{"formula": "Si monovacancy on the Si termination of FeB-type TiSi(110)", "case": "surface atoms displaced to the lowest-energy structure found in the as-cut cell", "xc": "RPBE", "remark": "not checked against measurements; uses lower magnetic states in which it wasn't relaxed; this form of the face wouldn't be stable in equilibrium", "effective energy of formation at 300 °C with respect to the bulk stoichiometric crystal [eV]": 0.14}
{"formula": "homogeneous gas-phase protolytic reaction between SiH2I2 and HI producing SiHI3 and H2", "xc": "ωB97M-V//ωB97X-D3(BJ)", "remark": "this method missed its lab check on activation energies", "activation enthalpy at 298 K relative to the separated reactants on the singlet surface [kJ/mol]": 163.0}